{"formula": "BaCaFe", "sg": "P21/m", "xc": "r²SCAN", "mean distance between the iron site and the 2 closest atoms [Å]": 2.456}